Calculated properties

| Crystal | Symmetry | Method | Shortest distance from Ag to its first shell of neighbours [Å] | Longest distance from Ag to its first shell of neighbours [Å] |
|---|---|---|---|---|
| KNaAg2C4N4 | P2/m | DFT-PBEsol | 2.005 | 2.011 |
| CuAgGa2Br8 | C2, no. 5 | DFT (r2SCAN) | 2.689 | 2.704 |
| AgGeSeS2 | C2/m, no. 12 | r²SCAN+D3(BJ) | 2.495 | 2.597 |
| Ag3PdNi | P2/m, no. 10 | DFT-PBEsol | 2.641 | 2.855 |
| ScAgSSe | Cm, no. 8 | DFT (r2SCAN) | 2.660 | 2.883 |
| Ag2HgGeSe3Te | Cm, no. 8 | DFT (r2SCAN) | 2.619 | 2.787 |
| K2Ag2ThS4 | C2/m, no. 12 | hybrid DFT (HSE06) | 2.545 | 2.920 |